First-principles data

crystal & space group & system & method & remark & result \\
\hline
S-decorated O vacancy near the interface of amorphous HfO2 on amorphous InGa3Zn2O8 & - & 0.7 Å into the amorphous InGa3Zn2O8 from interface 1 & DFT (r2SCAN) & one site in one model; a nearby site is lower; a lower state of another sort isn't counted; a lower structure may be missing; includes a wider rearrangement of the stack; not checked against measurements & passivation reaction energy (negative if exothermic) exchanging atoms with orthorhombic S8 (Fermi level at mid-gap of amorphous InGa3Zn2O8) -1.18 eV; ΔE for passivation by H2S with H2 released, negative if exothermic, EF at mid-gap of a-InGa3Zn2O8 -0.90 eV \\
clean GaN(10-10), strained by +3.0% in its plane & - & reaction NH3(g) → NH2* + H* (dissociative adsorption; NH2 goes to the Ga atom and H to the N atom) at two bonded surface atoms (bare Ga and bare N), 1.40 nm² cell & r²SCAN+rVV10 & not checked against measurements & adsorption energy before reaction, E(adsorbed) − E(separated) -1.57 eV; reaction energy relative to the separated reactants -1.94 eV \\
Si(100)-(2×1), with one H on each dimer atom & - & etch step (*Si)2(*SiH)GeF + HF(g) + H2O(g) → (*Si)2GeF2 + *SiH2 + H2O(g) (HF breaking the Ge-Si dimer bond, with H2O as the proton's relay; Ge in place of the reacting Si atom), 1.18 nm² cell & rev-vdW-DF2//r²SCAN+rVV10 & r2SCAN+rVV10 missed its lab check on barriers & intrinsic activation energy (relative to the adsorbed reactant) 1.49 eV; transition-state energy vs. reactants at infinite separation 0.60 eV; reverse activation barrier relative to the adsorbed products 1.50 eV \\
an extra Li atom in amorphous Si4O5N2 & - & charge 0, mean over cells & DD-PBE0 on r²SCAN geometries & not checked against measurements; a learned potential made the glass; charge or spin leaves the guest in some cells & diffusion barrier for 10 Å of travel starting at the global-minimum site 1.27 eV \\
first transition state in the aqueous cleavage of the Si-O bond of Si(OH)3-OSO2OH (a cluster model of SiO2 in sulfuric acid) by acid hydrolysis with H3O⁺ & - & 3 further explicit waters, etchant at 1 mol/L, associative path; at this point: Si-O forms & B3LYP-D4/C-PCM & - & Si–O_LG distance (LG: leaving group) 1.704 Å; abs(ν_imag) 122 1/cm; Si-O distance (forming bond) 2.332 Å; attack angle relative to the bond to the leaving group 176 deg \\
SiC & F-43m & in tension along [100], other stresses relaxed & DFT (r2SCAN) & not checked against measurements & engineering strain at the peak of the tensile stress–strain curve 35 % \\
oxygen vacancy near the a-La2O3/a-HfO2 interface & - & 3.5 Å into the amorphous La2O3 from interface 2, at a site bonded to 4 La & DFT (r2SCAN) & one site in one model; the glass itself may hold the carrier; a lower electronic state wasn't relaxed; includes a wider rearrangement of the stack; not converged with the cell's size; the same calculation in HSE06 missed its lab check & (+1/0) charge transition level above the a-La2O3 VBM 3.11 eV \\
one N atom on unsupported pristine monolayer MoS2 in the 1H phase & - & - & rev-vdW-DF2 on r²SCAN+rVV10 geometries & r2SCAN+rVV10 missed the one such barrier measured; bonds of the sheet break open; a trap on the path costs more to leave; the atom probably desorbs more easily than it passes; partly strain, at r2SCAN+rVV10's lattice constant & through-sheet diffusion barrier measured from the landing position 1.17 eV \\
T-phase (P42/nmc) Hf0.5Zr0.5O2 (001) film with 6 layers of metal ions and vacuum on both sides & - & indexed on a 3.6 × 3.6 × 5.2 Å cell, Hf and Zr in alternate planes, at -3% biaxial strain, bare & HSE06 on r²SCAN+rVV10 geometries & not checked against measurements; the k-mesh can miss a band edge & energy from the valence band maximum to the vacuum level (average of both surfaces) 8.75 eV; average electron affinity (EA) of the top and bottom surfaces 3.25 eV; calculated bandgap energy (counting any surface states) 5.50 eV \\
gaseous SiH2(NH2Me) & - & - & PBE0-D3(BJ) & - & molecular dipole moment 5.41 D; ε_HOMO -5.24 eV; calculated E_LUMO − E_HOMO 4.40 eV; E_ZPVE 217.8 kJ mol⁻¹; standard-state entropy at 298 K 303 J/(mol K); harmonic ν̃ of the most intense IR band 1988 1/cm \\
isolated N⁰–Ta⁰ atom pair & - & lowest electronic state found, spin-unrestricted & scalar-relativistic r²SCAN & - & ⟨S²⟩ value at R = 0.5 Å 2.00; ⟨S²⟩ value at R = 0.6 Å 2.00; ⟨S²⟩ value at R = 0.7 Å 2.23; ⟨S²⟩ value at R = 0.8 Å 6.00; ⟨S²⟩ value at R = 0.9 Å 2.45; ⟨S²⟩ value at R = 1 Å 2.00 \\
amorphous In-Ga mixed oxide with a molar In-to-Ga ratio of 1:5 & - & Ga atom (bonded to 4 O; to 5 O without the defect; 1.97 Å from the defect) at an O vacancy (charge +2; the missing O was bonded to 1 In and 2 Ga; nearest metals Ga at 2.0 Å, In at 2.4 Å, Ga at 2.5 Å, Ga at 3.4 Å and Ga at 3.7 Å) & DFT (r2SCAN) & such values missed their lab check; a learned potential made the glass; the structure isn't a minimum in HSE06; includes a lasting rearrangement of the glass & NQCC C_Q for Ga-71 39.4 MHz; asymmetry parameter η of the electric field gradient tensor 0.64 \\
a-HfO2 with an OH site density of 6.7 sites/nm² & - & reaction OH* + triazole → C2H2N3* + H2O (triazole = 1,2,4-triazole), 1.19 nm² cell & HSE06-D3(BJ)//r²SCAN+rVV10 & r2SCAN+rVV10 missed its lab check on barriers; a lower path may exist; one patch of a glass that a learned potential made & Ea from the adsorbed state 0.71 eV; ETS − E(separated reactants) -0.80 eV \\
amorphous In-Ga-Zn oxide (In:Ga:Zn = 3:1:2) & - & O atom (bonded to 2 In and 1 Ga; 2.63 Å from the defect) at an O vacancy holding one H (charge +1; as H on metal; the missing O was bonded to 3 In and 1 Zn; nearest metals Zn at 1.8 Å, In at 2.1 Å, In at 2.5 Å, In at 2.6 Å and Zn at 3.6 Å) & LAK on r²SCAN geometries & such values missed their lab check; a learned potential made the glass & ¹⁷O quadrupole coupling constant (C_Q) 4.36 MHz \\
amorphous indium zinc oxide (In:Zn = 1:5 in atomic ratio) with interstitial fluorine & - & at a site where it rests at charge -1 as a fluoride ion, with F bonded to In at 2.13 Å, In at 2.38 Å, Fermi level at the conduction band minimum, against ½F2 & DD-PBE0 & a learned potential made the glass; not checked against measurements; one site in one model & formation energy of the defect in the -1 charge state -3.60 eV \\
a-InGaZnO4 with an OH site density of 6.9 sites/nm² & - & bis(ethylcyclopentadienyl)ruthenium adsorbed on a full inhibitor layer of (dimethylamino)trimethylsilane (bound by SiMe3(NMe2) + H* → SiC3H9* + C2H7N; 3.4 per nm²), 1.16 nm² cell & transition-state theory on r²SCAN+rVV10 & not checked against measurements; crowded by its periodic images; one patch of a glass that a learned potential made; the slab has a lower form; with estimated vibrations & activation energy of non-dissociative desorption at 250 °C (Arrhenius) 0.58 eV; log10 of the frequency factor for molecular desorption in s⁻¹ at 250 °C 18.2; log10 of the rate coefficient for molecular desorption in s⁻¹ at 150 °C 11.3; log10 of the rate coefficient for molecular desorption in s⁻¹ at 250 °C 12.6 \\
SiIOH* → SiOH* + I* on the Si-terminated tetragonal MoSi2(112) surface & - & - & harmonic transition-state theory on r²SCAN+rVV10//rev-vdW-DF2 & the same calculation in rev-vdW-DF2 missed its lab check on barriers; the surface itself rearranges & log10 of the reverse rate coefficient in s⁻¹ per surface site at 300 °C, for unit coverages of the reacting species 8.1 \\
vacant O site near the boundary between HfO2/SiO2 and a Si0.75Ge0.25(001) layer constrained to the in-plane Si lattice constant & - & 0.3 Å into the Si0.75Ge0.25 from interface 1, the upper (001) face of Si0.75Ge0.25 against SiO2, total charge 0, reaction: among the atoms of Si-Si + HCl, a step that breaks Si-Si and O-H and forms Si-H and Si-H & RPBE & one path at one site in one model; a more direct path may be much lower; not checked against measurements & TS energy referenced to the separated reactants, neutral site and gas-phase HCl 1.49 eV \\
α-cristobalite SiO2(101) with 4.9 single silanols per nm² & - & reaction O-Si(nPr)Cl2* + H2O + H2O → O-Si(nPr)Cl(OH)* + HCl + H2O (co-reactant's ligand exchange; following O-H* + Si(nPr)Cl3 → O-Si(nPr)Cl2* + HCl; the grafted Si is bonded to one O of the surface), 1.63 nm² cell & ωB97M-V//r²SCAN+rVV10 & r2SCAN+rVV10 missed its lab check on barriers; a higher saddle may lie on the way; a lower path may exist & activation barrier from the adsorbed state 0.86 eV; saddle-point energy relative to the separated reactants -0.26 eV; Ea,rev (from adsorbed products) 0.72 eV; overall energy barrier including desorption (largest rise from any state to a later one) 0.96 eV \\
hydroxylated m-ZrO2(-111) slab carrying 4.5 bridging OH per nm² & - & reaction aniline → NHPh* + H* (by N-H scission), 1.33 nm² cell, gas at 10 Pa & transition-state theory on ωB97M-V//r²SCAN+rVV10 & r2SCAN+rVV10 missed its lab check on sticking probabilities; includes a rearrangement of the surface; the product can fall back, so it assumes a further step that takes 1 s; with estimated vibrations & base-10 logarithm of the per-site net rate in s⁻¹ at 150 °C, assuming no competing reactions -9.6; base-10 logarithm of the per-site net rate in s⁻¹ at 250 °C, assuming no competing reactions -7.9; base-10 logarithm of the per-site net rate in s⁻¹ at 350 °C, assuming no competing reactions -7.4; base-10 logarithm of the per-site net rate in s⁻¹ at 450 °C, assuming no competing reactions -8.3 \\
aqueous [Ru(SO4)(OH)(H2O)4] complex & - & octahedral, doublet, ligand bound by 1 sulfuryl O; ligand, in any protonation state: sulfate & ωB97M-V/SMD//B3LYP-D4 with no outer waters & - & ε_HOMO -9.210 eV; E(LUMO) (may correspond to a diffuse state) -0.502 eV; ΔG_solv (implicit solvent) -282.7 kJ mol⁻¹; molecular dipole moment 22.17 D \\
amorphous indium gallium zinc oxide with an atomic ratio of In:Ga:Zn = 1:1:2 & - & O atom (bonded to 1 In and 2 Zn; 3.05 Å from the defect) at an O vacancy (charge 0; the missing O was bonded to 1 In, 1 Ga and 2 Zn; nearest metals Ga at 1.7 Å, Zn at 1.7 Å, In at 1.8 Å, Zn at 2.3 Å and In at 3.4 Å) & LAK on r²SCAN geometries & such values missed their lab check; a learned potential made the glass & ¹⁷O quadrupole coupling constant (C_Q) -2.98 MHz \\
Si-O bond breaking by H2PO4⁻(aq) in SiO2 modeled as a Si(OSiH3)2F-OSiH3 cluster & - & 3 further explicit waters, etchant at 1 mol/L, an alternative to the lowest path found, associative path & r²SCAN-D4/SMD//B3LYP-D4 & this method missed its lab check & Gibbs free energy of activation ΔG‡ at 25 °C for the greatest climb from the reactants or any previously reached minimum 47.1 kJ mol⁻¹ \\
gas-phase dissociation MoCl2(OEt) → MoCl(OEt) + Cl & - & - & PBE0-D3(BJ)//ωB97X-D3(BJ) & not checked against measurements & dissociation energy at 0 K 4.22 eV \\
isolated Te⁰–Bi⁰ atom pair & - & lowest electronic state found, spin-unrestricted & scalar-relativistic r²SCAN & - & ⟨S²⟩ value at R = 1.5 Å 0.76; ⟨S²⟩ value at R = 1.6 Å 0.76; ⟨S²⟩ value at R = 1.8 Å 0.76; ⟨S²⟩ value at R = 2 Å 0.76; ⟨S²⟩ value at R = 2.2 Å 0.76; ⟨S²⟩ value at R = 2.4 Å 0.76 \\
AlSb & F-43m & vacancy Frank partial, Burgers vector 1/3⟨111⟩, line along ⟨110⟩, fault plane (111), lowest core structure found, dipole array with cores 18 Å apart & HSE06 on r²SCAN geometries & not checked against measurements; a split core, whose energy depends on the cell & average line energy of the Al- and Sb-terminated dislocation cores, sum of core, elastic strain and fault terms 0.752 eV/Å \\
Si2N2O (amorphous, surface groups per nm²: 1.7 NH2, 3.4 OH, 3.4 NH) & - & etch step (*NH)2(*O)SiF + HF(g) + H2O(g) → (*NH)2SiF2 + *OH + H2O(g) (HF breaking the Si-O back bond, with H2O as the proton's relay), at the Si that starts bonded to F at 1.59, O at 1.64, N at 1.69 and N at 1.71 Å, whose 1.64 Å bond breaks, 1.18 nm² cell & r²SCAN+rVV10 & its edge-sharing tetrahedra may be unusually reactive; one patch of a glass that a learned potential made; one site of one small amorphous model; the surface is metastable, as it has a lower form & new Si-F bond length in the product 1.59 Å; new O-H bond length in the product 0.98 Å \\
Ti substitution for Cu at the (101)[010] symmetric tilt GB in CuAl2 (θ phase) & - & one solute atom per 0.92 nm² & RPBE & not checked against measurements; a lower structure of the clean boundary exists & Rice-Wang change in work of separation per solute atom, solute left in its as-cleaved position (negative if embrittling) 0.10 eV \\
Zr3As2 & Pnma & r2SCAN structure, axes b < c < a & DFT (PBEsol) & - & ρ₀λ product along a (constant mean free path approximation) 31.4 ×10⁻¹⁶ Ω m²; b-axis ρ₀λ figure of merit in the constant-mean-free-path approximation 36.0 ×10⁻¹⁶ Ω m²; ρλ along the c axis at constant λ 24.4 ×10⁻¹⁶ Ω m²; resistivity-mean free path product ρλ in the constant-λ approximation (from the orientationally averaged conductivity) 29.8 ×10⁻¹⁶ Ω m² \\
near-interface Si dangling bond (back bonds: 2 Si, 1 O) in HfSiO4 on Si(001) & - & 0.6 Å into the Si from interface 2, the lower (001) face of Si against HfSiO4 & hybrid DFT (HSE06) & one site in one model & net spin magnetic moment in charge state +1 0.00 μB; minimum bond length at the Si atom (Si–O bond), charge state +1 1.606 Å; q_IAO(Si), charge state +1 0.82 e \\
one Zn atom on free-standing monolayer 1H-MoS2 with two neighbouring empty S columns & - & where it lands, in a periodic sheet of 77 atoms & HSE06+rVV10 on r²SCAN+rVV10 geometries & - & energy of the highest occupied state referenced to the atom-side vacuum level -6.00 eV; LUMO energy relative to the vacuum level on the atom's side -4.93 eV \\
the gas-phase dissociative electron attachment e⁻ + HfHF → HfH + F⁻ & - & - & ωB97M-V//ωB97X-D3(BJ) & not checked against measurements; spin-contaminated & thermodynamic threshold (T = 0 K) 3.42 eV \\